Simulation summary

When Sr₃PaV₂O₉ (space group P1) is calculated with r2SCAN+U shifted to the HSE06 gap, the refractive index at 589 nm (at 31° from a) is 1.94, the refractive index at 589 nm (at 31° from c) is 2.09 and the refractive index at 589 nm (nearly perpendicular to the ac plane) is 2.61.